First-principles data

Formula & System & Method & Remark & Defect level above the Si$_{0.25}$Ge$_{0.75}$ VBM for a change of charge from 0 to -1 with atoms frozen in the initial-state geometry [eV] & Energy gained by relaxing the defect in charge state -1 from the geometry of charge state 0 [eV] & Defect level above the Si$_{0.25}$Ge$_{0.75}$ VBM for a change of charge from -1 to 0 with atoms frozen in the initial-state geometry [eV] & Energy gained by relaxing the defect in charge state 0 from the geometry of charge state -1 [eV] & Mass-weighted atomic displacement on charge capture or emission, ΔQ (0/-1) [amu^½ Å] \\
\hline
V_Si near the SiO$_{2}$/Si$_{0.25}$Ge$_{0.75}$(001) interface (Si$_{0.25}$Ge$_{0.75}$ strain-relaxed) & 2.4 angstroms inside the Si$_{0.25}$Ge$_{0.75}$ from interface 1, at a site with 2 Ge and 2 Si bonds & HSE06 & one site in one model; includes a wider rearrangement of the stack; this method missed its lab check; includes rebonding & 0.89 & 0.63 & -0.03 & 0.30 & 19.6 \\